According to SevenNet-l3i5 (machine-learned potential), a neutral P-on-Al antisite defect (PAl) in 2H-aluminium phosphide (48-atom cell, P-rich growth conditions) has a formation enthalpy of 0.49 eV.
According to PBE, a neutral Ge-on-W antisite (site 1 of 2) in W2GeSiO8 in Pmmm (36-atom cell, from the pure elements) has a formation enthalpy of -0.21 eV.
At the r²SCAN level, trigonal InGa$_{2}$PAs$_{2}$ in P3m1, No. 156 shows a computed E$_{gap}$ of 0.52 eV.
At the LDA level, the (010) surface of orthorhombic CsHClF in Ima2, No. 46 (film thickness 10.3 Å) (remark: doubtful: it includes the strain energy of another functional's geometry) shows a γ$_{surf}$ of 0.20 J m-2.
At the r²SCAN level, the (11-20) surface of NbWCN in P3m1 (8.7 Å film) shows a γ$_{surf}$ of 3.49 J m-2.
At the PBEsol level, tetragonal Al$_{2}$Cl$_{5}$F in I4/mmm, No. 139 (remark: doubtful) shows a hole effective mass (harmonic mean over directions) of 0.793 m_0.
At the WC level, the (11-20) surface of WSiC2 in R3m (9.3 Å film) (remark: doubtful: it includes the strain energy of another functional's geometry) shows a γ$_{surf}$ of 2.15 J m-2.
At the rev-vdW-DF2 level, P replacing Se (PSe) in hexagonal NbWSe$_{2}$Te$_{2}$ in P$\bar{6}$m2, No. 187 (1 out of 8) (remark: doubtful) shows an electronic DOS in a window of about ±0.4 eV centered on the Fermi energy of 0.578 states/eV per atom.
According to r²SCAN, C substituting for N (site 3 of 3) in HfZrTiN3 in C2 (1 in 15) has an electronic DOS in a window of about ±0.4 eV centered on the Fermi energy of 0.371 states/eV per atom.
According to PBEsol, orthorhombic zinc silicon nitride has a computed minimum direct band gap of 3.624 eV.
According to PBEsol, zinc-blende InP in F-43m has an effective mass of electrons of 0.05 m_0. In the lab, it shows an electron mass of 0.077 m_e (conductivity).
At the PBEsol+D3(BJ) level, the (10$\bar{1}$0) surface of 2H-silicon carbide (5.4 Å film with H-terminated surfaces) shows a CBM depth below vacuum of 1.75 eV.